1. Sn3GaHf5 in No. 193, [1-100] axis strained uniaxially by -0.5%: MACE-MPA-0 (machine-learned potential) ΔE vs. the undeformed cell 0.326 meV atom⁻¹, stress along the uniaxial loading direction (positive for tension) -1.014 GPa
2. SnTi2Ba3O9 in No. 35, [010] axis strained uniaxially by +2.4%: SevenNet-l3i5 (machine-learned potential) ΔE vs. the undeformed cell 5.650 meV atom⁻¹, stress along the uniaxial loading direction (positive for tension) 5.428 GPa
3. TiZr2Pb3O9 in No. 8, [001] axis strained uniaxially by +2.25%: CHGNet 0.3.0+D3(BJ) (machine-learned potential) ΔE vs. the undeformed cell 2.278 meV atom⁻¹, stress along the uniaxial loading direction (positive for tension) 2.409 GPa
4. SnGeO2 in P4/nmm, +1.5% biaxial strain in the (001) plane: rev-vdW-DF2 ΔE vs. the undeformed cell 3.700 meV atom⁻¹, average in-plane normal stress (+ tensile, − compressive) 2.653 GPa
5. ordered In0.875Al0.125N in No. 6, +1% (001) biaxial strain: GFN1-xTB (tight binding) ΔE vs. the undeformed cell 1.438 meV atom⁻¹, average in-plane normal stress (+ tensile, − compressive) 1.354 GPa
6. TiMg2SiO6 in No. 146, [0001] axis strained uniaxially by -2.4%: MACE-MPA-0 (machine-learned potential) ΔE vs. the undeformed cell 4.680 meV atom⁻¹, stress along the uniaxial loading direction (positive for tension) -6.416 GPa
7. ordered Ba0.5Sr0.5O in No. 166, -2.4% (11-20) biaxial strain: PET-OMat-S (machine-learned potential) ΔE vs. the undeformed cell 11.04 meV atom⁻¹, average in-plane normal stress (+ tensile, − compressive) -3.807 GPa
8. InScSe3 in No. 119, +3% (001) biaxial strain: PBEsol ΔE vs. the undeformed cell 13.92 meV atom⁻¹, average in-plane normal stress (+ tensile, − compressive) 2.855 GPa
9. TiAgTl2F6 in No. 225, +0.5% (001) biaxial strain: PET-OMat-S (machine-learned potential) ΔE vs. the undeformed cell 0.130 meV atom⁻¹, average in-plane normal stress (+ tensile, − compressive) 0.220 GPa
10. ordered InP0.75As0.25 in No. 160, +1.12% shear, axes [1-100] and [0001]: CHGNet 0.3.0 (machine-learned potential) ΔE vs. the undeformed cell 0.074 meV atom⁻¹, shear stress σs 0.078 GPa
11. TiZrCaSrO6 in No. 82, [100] axis strained uniaxially by +2%: rigid-ion Morse (force field) ΔE vs. the undeformed cell 3.180 meV atom⁻¹, stress along the uniaxial loading direction (positive for tension) 4.012 GPa
12. Al4GaAs4Sb in No. 160, -1.6% (0001) biaxial strain: PBE ΔE vs. the undeformed cell 5.636 meV atom⁻¹, average in-plane normal stress (+ tensile, − compressive) -2.308 GPa